CrCu2S4 in P-42m, +2% biaxial strain in (001), no Poisson relaxation
functional: r2SCAN+rVV10
remark: without LO-TO splitting
maximum zone-center phonon frequency (no LO-TO splitting): 474 cm^-1

Cu2IrAg in P4/mmm
functional: HSE03
remark: without LO-TO splitting
maximum zone-center phonon frequency (no LO-TO splitting): 235 cm^-1

ZnAg2SiS4 in Pmn21
functional: r2SCAN+D3(BJ)
remark: without LO-TO splitting
maximum zone-center phonon frequency (no LO-TO splitting): 536 cm^-1

H6Na2Pd in Fm-3m, uniaxial strain ∥ [001]: +3%, transverse dimensions constant
functional: PBEsol
remark: without LO-TO splitting
maximum zone-center phonon frequency (no LO-TO splitting): 1958 cm^-1

O4SnZr in I-4m2
functional: PET-OMat-S (machine-learned potential)
remark: without LO-TO splitting
maximum zone-center phonon frequency (no LO-TO splitting): 674 cm^-1

Ga2LaPdSi in Imm2
functional: r2SCAN
remark: without LO-TO splitting
maximum zone-center phonon frequency (no LO-TO splitting): 323 cm^-1

B2HfPbSe6 in R-3
functional: PBEsol
remark: without LO-TO splitting
maximum zone-center phonon frequency (no LO-TO splitting): 713 cm^-1

Sn7Ge3PbSi in P3m1, at 3 GPa
functional: r2SCAN
remark: without LO-TO splitting
maximum zone-center phonon frequency (no LO-TO splitting): 330 cm^-1